ωB97X-D3(BJ) run on gas-phase reaction between Ga(CH3)3 and atomic Br yielding Ga(CH2)(CH3)2 and HBr by abstraction finished: Ga Hirshfeld charge (first product) = 0.49 e, newly formed Br–H bond distance in product 2 = 1.42 angstrom, MBO of the newly formed Br–H bond in product 2 = 0.99, Hirshfeld (stockholder) charge on the second product's Br atom = -0.10 e